Calculated properties

Compound; Symmetry; Case; Method; Remark; Substitutional energy [eV]
zinc-blende GaAs; F-43m; Ge substituting for Ga, 1 in 16; LDA; doubtful: it includes the strain energy of another functional's geometry; 1.4
willemite-II Si₃N₄; I4̄3d; point defect O_{N}, 1 in 16; PBEsol; -; 0.8
ZrHfSe₂Te₂; P3̄m1; point defect Ti_{Hf}, 1 in 4; r2SCAN+D3(BJ); -; 0.5
CuCdF₄; I4/mcm; point defect Ag_{Cu}, 1 in 4; r2SCAN+rVV10; doubtful: it includes the strain energy of another functional's geometry; 1.8
Y2Sc3GaN6; P3m1; Ba substituting for Y (site 2 of 2), 1 in 8; PBEsol; doubtful; 6.2
Li₁₅Si₄; I4̄3d; point defect Ge_{Si}, 1 in 8; PBE; doubtful: it includes the strain energy of another functional's geometry; -0.4
Li₂O; Fm3̄m; point defect Pb_{Li}, 1 in 16; PBEsol; -; 6.7
SnGe; Imm2; point defect As_{Ge} (site 3 of 5), 1 in 15; MACE-MPA-0 (machine-learned potential); -; 0.0
Sb₆S₂Se₃Te₄; P1; point defect I_{Te} (site 4 of 4), 1 in 8; PET-OMAD-S+D3(BJ) (machine-learned potential); -; -0.3
C54 TiSi₂; -; point defect W_{Ti}, 1 in 12; LDA; doubtful: it includes the strain energy of another functional's geometry; 0.6
Cu₄SrAs₂; R3̄m; point defect K_{Sr}, 1 in 4; PBEsol; -; 1.5
SrSi2; P4332; Sb substituting for Si, 1 in 16; PBE; doubtful: it includes the strain energy of another functional's geometry; 0.3
Ti₆BSn₂; P6̄2m; point defect Ga_{Sn}, 1 in 6; LDA; doubtful: it includes the strain energy of another functional's geometry; 0.1
ScSi₂TaO₈; I4̄m2; point defect In_{Si} (site 1 of 2), 1 in 6; MACE-MPA-0+D3(BJ) (machine-learned potential); -; 7.1
GaAl3N3P; P3m1; In substituting for Al (next to 1 N), 1 in 12; PBE; -; 2.5
SnNbS₂; P6₃/mmc; point defect Se_{S}, 1 in 16; r2SCAN; -; 0.5
NbTiO₄; Pmma; point defect Ru_{Ti}, 1 in 4; r2SCAN; -; 5.4
GaP; -; point defect Se_{P}, 1 in 16; PBE+D3(BJ); -; 0.8
SnGe₇Si₂; Cm; point defect B_{Ge} (site 4 of 7), 1 in 21; PET-MAD-S 1.6 (machine-learned potential); -; 0.8
TaNb₂TiC₄; P2/m; point defect W_{Ta}, 1 in 4; r2SCAN; -; 1.7
orthorhombic MgSiN₂; -; point defect O_{N} (site 1 of 2), 1 in 16; PBEsol; doubtful: it includes the strain energy of another functional's geometry; 0.4
Mo₃WS₄Te₄; P3m1; point defect Br_{Te} (site 1 of 4), 1 in 12; rev-vdW-DF2; -; 0.4
WMoO6; P4mm; Ta substituting for Mo, 1 in 4; PBE; -; -1.4
FeB-type NiY; Pnma; point defect La_{Y}, 1 in 16; PBEsol; -; 0.3
Ag₂ZrBaSb₄; P4mm; point defect Sc_{Zr}, 1 in 4; LDA; doubtful; -0.4
Ga₄In₂P₃Sb₃; Pmm2; point defect Mg_{Ga} (next to 4 Sb), 1 in 8; PBEsol; -; 0.1
Ta₂O₅; Cmmm; point defect Zr_{Ta}, 1 in 8; r2SCAN; doubtful: it includes the strain energy of another functional's geometry; 1.1
pyrargyrite (Ag₃SbS₃); -; point defect Sn_{Sb}, 1 in 6; LDA; doubtful: it includes the strain energy of another functional's geometry; -0.2
GaIn₃Te₂Se₂; P3m1; point defect Sb_{Se} (next to 3 Ga), 1 in 8; SevenNet-0+D3(BJ) (machine-learned potential); -; 0.8
InGaAsBi; R3m; point defect Zn_{In}, 1 in 7; PBE+D3; doubtful: it includes the strain energy of another functional's geometry; 0.3
MoW₂Si₆; C2/m; point defect As_{Si} (next to 3 Mo, 5 Si and 2 W), 1 in 18; PBE; -; 1.2
Al₂Ta₃Ti₃C₄; P3m1; point defect Nb_{Ti} (site 3 of 3), 1 in 12; r2SCAN; -; 0.5